Computed values

crystal  method  highest principal refractive index n$_{max}$ (450 nm)
β-bismuth orthoniobate  r2SCAN with the gap of HSE06, with independent particles  2.55